Simulation summary

With PBEsol+DMFT, we obtain for Ru substituting for Ir in Ir2CoGa4 (R-3m) (1 in 8) a largest screened d-shell local moment in the paramagnetic phase of 0.345 μ_B and a maximum equal-time d-shell moment of 1.436 μ_B.
Calculations on Pb4SSe4Sn (I4/m) with hybrid DFT (HSE06) yield a calculated direct band gap of 0.541 eV.